monoclinic HfO2, hafnium-site rhodium, spin state with total moment 1 μB for defect charge -4 and 0 μB for defect charge -5
functional: r2SCAN
remark: one charge is never the lowest (negative U); such energies were too low in their lab check
vertical photoionization energy for electron emission from charge state -5: 1.42 eV